trigonal WMoCAl (space group P3m1) / DFT (r2SCAN) / formation energy -0.07 eV/atom
tetragonal Si$_{2}$GeSn (space group P$\bar{4}$m2), +1% biaxial strain in the (001) plane / DFT-PBEsol / bulk modulus 66 GPa